Q: What does r2SCAN+rVV10 give for Na4TlCl5 in I4/m?
A: The Tl s character of the valence band edge is 40 %.

Q: What does r2SCAN+rVV10 give for AlTlSe2 in I4/mcm?
A: The Tl s character of the valence band edge is 24 %.